RuOs3Te4Se4 (C2/m) by r2SCAN => mean distance from Os to its 6 nearest neighbours 2.568 Å, mean distance from Ru to its 6 nearest neighbours 2.562 Å